DFT results

SrCu2SiS4 [I-42m, tetragonal] by MACE-MPA-0 (machine-learned potential) (remark: doubtful: it relaxed to a cell whose proportions differ from the given one's by over 8%) -> average volume per atom 20.6 Å3/atom
PdAg2Sn4 [C2/m, monoclinic] by rev-vdW-DF2 -> average volume per atom 23.7 Å3/atom
LiTi2PbO6 [C2/c] by MACE-MPA-0 (machine-learned potential) -> wavenumber of the lowest-lying optical phonon at the Brillouin zone centre (negative if imaginary) -166.0 cm-1
C12H12Cl12 [P-1, triclinic] by SCAN -> calculated smallest valence-to-conduction band gap at the same k-point 4.933 eV
Nb2Cr3N5 [P-6m2, hexagonal] by LDA -> DOS near EF (about ±0.2 eV) 0.697 states/eV per atom
LaAg3Sb2 [P-3m1] by r²SCAN -> length of lattice vector a 4.684 Å, unit cell dimension c 7.547 Å, ρ 8.176 g/cm³, average nearest-neighbor distance 2.918 Å, shortest center-to-vertex distance in the La coordination polyhedron 3.262 Å, longest La–neighbour distance in the first coordination sphere 3.262 Å
Ti3Fe4Ga [P4/mmm], +3% biaxial strain in the (001) plane by r²SCAN -> E_strain 27.43 meV per atom, mean in-plane stress σ∥ (positive = tensile) 11.79 GPa
Y2VNiO6 [R-3, rhombohedral] by r²SCAN (remark: doubtful) -> E_f -2.98 eV/atom
WMoRuCo5 [P1, triclinic] by r²SCAN -> DOS near EF (about ±0.4 eV) 0.837 states/eV per atom, energy relative to the ordered Amm2 structure -0.010 meV per atom
Mg2Zn2SSe3 [P-42_1m, tetragonal] by r²SCAN -> calculated smallest valence-to-conduction band gap at the same k-point 2.607 eV
Ta2W7 [P-3m1, trigonal] by HSE06 -> DOS near EF (about ±0.2 eV) 0.265 states/eV per atom
HfFe5 [F-43m], +2% biaxial strain in the (001) plane by r²SCAN -> average volume per atom 13.6 Å3/atom